Computed values

* LiCaTl2 (F-43m): PBE N(E) within ~0.2 eV of E_F 0.612 states/eV per atom, average Fermi velocity 6.055 10⁵ m/s
* WMo2N3 (P-6m2): LDA theoretical electronic band gap 0.00 eV